Calculated properties

rev-vdW-DF2//r2SCAN+rVV10 gives bis(cyclopentadienyl)ruthenium adsorbed on amorphous SiO2 with 4.1 Si-CH3 per nm² (1.45 nm² cell) (remark: not checked against measurements; one patch of a glass that a learned potential made; the slab may have a lower form) a molecular ΔE_ads (negative for binding) of -0.49 eV.
r2SCAN+rVV10 gives the reaction [C6H5N]H* + Mo(NtBu)2(NMe2)2 → [C6H5N]Mo(NtBu)2(NMe2)* + HNMe2 (Mo(NtBu)2(NMe2)2 = bis(tert-butylimido)bis(dimethylamido)molybdenum) at a full inhibitor layer of aniline (bound by aniline → C6H6N* + ½ H2; 2.7 per nm²), less one molecule per cell, on clean W(110) surface (1.48 nm² periodic slab model) a Bader charge of the reacting H atom at the transition state of 0.49 e and a Bader charge of the reacting Mo atom at the transition state of 2.18 e.
transition-state theory on HSE06-D3(BJ)//r2SCAN+rVV10 gives the reaction [C4H9S]* + Y(MeCp)3 → MeCp* + [C4H9S]Y(MeCp)2 (Y(MeCp)3 = tris(methylcyclopentadienyl)yttrium) at a full inhibitor layer of butanethiol (bound by BuSH + OH* → C4H9S* + H2O; 3.3 per nm²) on amorphous HfO2 with 6.7 OH per nm² (1.19 nm² cell, gas at 10 Pa) (remark: not checked against measurements; from a constrained structure, not a true saddle; in the adsorbed product the ligand only bridges to the surface; one patch of a glass that a learned potential made; with estimated vibrations) a log10(k_rev/s⁻¹) at 250 °C of 5.5.
r2SCAN+rVV10 gives MoCl5 adsorbed on a full inhibitor layer of acetone (bound by acetone → C3H5O* + ½ H2; 3.4 per nm²), less one molecule per cell, on TiN (100), bare (1.78 nm² periodic slab model) (remark: not checked against measurements) a molecular ΔE_ads (negative for binding) of -4.32 eV.
rev-vdW-DF2//r2SCAN+rVV10 gives Mo(CO)6 adsorbed on clean Cu(100) surface (1.01 nm² periodic slab model) (remark: this method missed its lab check on desorption) a molecular ΔE_ads (negative for binding) of -0.28 eV.
transition-state theory on r2SCAN+rVV10 gives the reaction [C6H6O3P]* + Ru(tmm)(CO)3 → [C6H6O3P]Ru(tmm)(CO)2* + CO (Ru(tmm)(CO)3 = tricarbonyl(trimethylenemethane)ruthenium) at a full inhibitor layer of phenylphosphonic acid (bound by PhPO3H2 → PC6H6O3* + ½ H2; 1.9 per nm²) on bare Ru(0001) (1.57 nm² cell, gas at 10 Pa) (remark: not checked against measurements; with estimated vibrations) a lg(A/s⁻¹) for the forward reaction of the adsorbed reactant, T = 250 °C of 12.5, an Ea for desorption of the gaseous product (Arrhenius, 250 °C) of 0.40 eV, a log10 of the prefactor of desorption of the gaseous product in s⁻¹ at 250 °C of 14.6 and a log10 k_des (k_des in s⁻¹) for the gaseous product at 250 °C of 10.7.
r2SCAN+rVV10 gives the reaction O-H* + HfCl4 → O-HfCl3* + HCl at a full inhibitor layer of 3-hexyne (bound by hexyne + H* → C6H11*; 2.8 per nm²) on Cu2O(100) with a bridging OH density of 5.6 nm⁻², as a model of the native oxide on Cu (1.43 nm² periodic slab model) (remark: not checked against measurements) an overall reaction energy, separated reactants to separated products of -0.83 eV.
r2SCAN+rVV10 predicts that the reaction HfCl4 → HfCl4 (which only trades Cl with the surface, and is left with no bond to it) on Cl/NH-terminated β-Si3N4(0001) (6.0 Cl nm⁻², 6.0 NH nm⁻²) (1.50 nm² periodic slab model) (remark: not checked against measurements; a product has no bond to the surface, and might desorb) has a ΔEr for forming the adsorbed products from the non-interacting reactants of -0.32 eV.
transition-state theory on r2SCAN+rVV10 gives the reaction Hf(OtBu)4 → C16H35HfO4* + H* (by C-H scission; Hf(OtBu)4 = tetrakis(tert-butoxo)hafnium) on NiAl (110), bare (0.92 nm² supercell, gas pressure 10 Pa) (remark: this method missed its lab check on sticking probabilities; assumes that the H is carried off; crowded by its periodic images) a log10 of the net turnover frequency in s⁻¹ at 150 °C, neglecting competing reactions of 3.7, a log10 of the net turnover frequency in s⁻¹ at 250 °C, neglecting competing reactions of 3.3, a log10 of the net turnover frequency in s⁻¹ at 350 °C, neglecting competing reactions of 1.7 and a log10 of the net turnover frequency in s⁻¹ at 450 °C, neglecting competing reactions of 0.4.
rev-vdW-DF2//r2SCAN+rVV10 gives the reaction C6H5* + H2 → C6H6 + H* at a full inhibitor layer of C6H6 (bound by C6H6 → C6H5* + ½ H2; 2.6 per nm²) on clean Mo(110) surface (1.54 nm² periodic slab model) (remark: r2SCAN+rVV10 missed its lab check on layers' densities and losses; a lower path may exist) an Ea from the adsorbed state of 0.55 eV, a TS energy relative to separated reactants of 0.47 eV and a maximum activation energy from any minimum along the reaction path of 0.92 eV.
transition-state theory on rev-vdW-DF2//r2SCAN+rVV10 gives the reaction Ru(EtCp)(C7H8)* + H2 → RuH(C7H8)* + EtCpH on wurtzite CoO(0001) with 5.7 bridging OH per nm² (a model of cobalt's native oxide), carrying the product of Ru(EtCp)2 → C14H17Ru* + H* (by C-H scission, and then H2O leaves to the gas, taking the surface's OH with it) (1.40 nm² cell, gas at 10 Pa) (remark: not checked against measurements; a higher saddle may lie on the way; a lower path may exist; a spin crossing wasn't calculated; the precursor's own reaction is doubtful; this method nearly closes the oxide's gap) an Arrhenius Ea of the reaction from the adsorbed state at 250 °C of 1.30 eV, a lg(k/s⁻¹) for the reaction starting from the adsorbed state, 250 °C of -2.2, a log10(k_rev/s⁻¹) at 250 °C of 10.2 and a decadic logarithm of the reaction probability per incident molecule at 250 °C of -14.8.
transition-state theory on r2SCAN+rVV10 gives H2 adsorbed on disordered RuO2 layer on Ru(0001), with 3.8 OH per nm² (a model of ruthenium's native oxide), carrying the product of WF6 → WF5* + F* (with further changes of bonds) (1.57 nm² supercell, gas pressure 10 Pa) (remark: not checked against measurements; one patch of a glass that a learned potential made; the precursor's own reaction is doubtful) a log10 θeq of the intact molecule at 250 °C, neglecting reactions of -7.8.
optB88-vdW//r2SCAN+rVV10 gives the reaction CoCp(CO)2 → Co(C5H5)(CO)* + CO* (CoCp(CO)2 = dicarbonyl(cyclopentadienyl)cobalt) at a full inhibitor layer of (dimethylamino)trimethylsilane (bound by SiMe3(NMe2) → SiC5H14N* + ½ H2; 2.0 per nm²), less one molecule per cell, on clean Co(0001) surface (1.47 nm² periodic slab model) (remark: not checked against measurements) a TS energy relative to separated reactants of -2.57 eV, an Ea from the adsorbed state of 0.14 eV, a ΔETS, inhibited minus uninhibited surface, each at its best site of -0.24 eV and a ΔEr for forming the adsorbed products from the non-interacting reactants of -2.92 eV.
transition-state theory on rev-vdW-DF2//r2SCAN+rVV10 predicts that the reaction Mo(NMe2)3* + H2 → MoH(NMe2)2* + HNMe2 on Si(100)-(2×1), with one H on each dimer atom, carrying the product of Si-H* + Mo(NMe2)4 → Si-Mo(NMe2)3* + HNMe2 (1.18 nm² supercell, gas pressure 10 Pa) (remark: not checked against measurements; a lower path may exist; the precursor's own reaction is doubtful) has a log10 of the net turnover frequency in s⁻¹ at 150 °C, neglecting competing reactions of -7.9, a log10 of the net turnover frequency in s⁻¹ at 250 °C, neglecting competing reactions of -5.9, a log10 of the net turnover frequency in s⁻¹ at 350 °C, neglecting competing reactions of -4.5 and a log10 of the net turnover frequency in s⁻¹ at 450 °C, neglecting competing reactions of -3.4.
optB88-vdW//r2SCAN+rVV10 gives the reaction [C6H6N]* + GaCl3 → Cl* + [C6H6N]GaCl2 at a full inhibitor layer of aniline (bound by aniline + OH* → C6H6N* + H2O; 4.5 per nm²) on amorphous Al2O3 with 7.2 OH per nm² (1.11 nm² cell) (remark: not checked against measurements; one patch of a glass that a learned potential made; the slab has a lower form) an overall reaction energy, separated reactants to separated products of 0.34 eV.
transition-state theory on r2SCAN+rVV10 predicts that the reaction Ge-H* + MoO2Cl2 → Ge-Cl* + MoHO2Cl on Ge(100)-(2×1), with one H on each dimer atom (1.28 nm² cell, gas at 10 Pa) (remark: this method missed its lab check on sticking probabilities) has a log10 of the net turnover frequency in s⁻¹ at 150 °C, neglecting competing reactions of -6.0, a log10 of the net turnover frequency in s⁻¹ at 250 °C, neglecting competing reactions of -4.9, a log10 of the net turnover frequency in s⁻¹ at 350 °C, neglecting competing reactions of -4.2 and a log10 of the net turnover frequency in s⁻¹ at 450 °C, neglecting competing reactions of -3.6.